formula; space group; system; functional; remark; result; expt.
triclinic YCs3F6; P-1, no. 2; -; DFT-HSE06; -; "theoretical widest gap in the density of states around E_F 8.049 eV; theoretical electronic gap between occupied and empty levels 8.049 eV"; -
Bi2Sb2S3Te3; -; neutral S vacancy (next to 1 Bi and 2 Sb) in a sheet, 20-atom cell; HISS; doubtful; theoretical widest gap in the density of states around E_F 0.623 eV; -
orthorhombic ordered Mg0.5Zn0.5O; Pmc2_1, no. 26; -; mBJ; -; "theoretical widest gap in the density of states around E_F 3.932 eV; theoretical electronic gap between occupied and empty levels 3.932 eV"; Mg0.5Zn0.5O (alloy): band gap 4.5 eV (film, metastable solid solution)
monoclinic ordered In0.6Al0.4Sb; Cm, no. 8; -; vdW-DF-cx; -; "theoretical widest gap in the density of states around E_F 0.245 eV; theoretical electronic gap between occupied and empty levels 0.245 eV"; -
trigonal TlBaO6I; P312, no. 149; F at the O position (F(O)), 1 of 18 replaced; MN15; -; "theoretical widest gap in the density of states around E_F 3.138 eV; theoretical electronic gap between occupied and empty levels 3.138 eV; total spin moment per cell 1 μB; largest local magnetic moment (spin contribution) 0.229 μB"; -
monoclinic HgCd2Mg3Te6; Cm, no. 8; neutral Mg antisite on the Cd site (Mg(Cd)) (site 2 of 2), 36-atom simulation cell; M06-2X; -; "theoretical widest gap in the density of states around E_F 4.260 eV; theoretical electronic gap between occupied and empty levels 4.260 eV"; -
4H-GeC; -; neutral Ge antisite on the C site (Ge(C)) (site 1 of 2), 32-atom simulation cell; evGW0@r2SCAN; -; "theoretical widest gap in the density of states around E_F 1.752 eV; theoretical electronic gap between occupied and empty levels 1.752 eV"; -
triclinic PdK4P2S8; P-1, no. 2; Te at the S position (Te(S)) (site 1 of 4), doped with 12.5% tellurium; RS-DDH; -; "theoretical widest gap in the density of states around E_F 3.161 eV; theoretical electronic gap between occupied and empty levels 3.161 eV"; -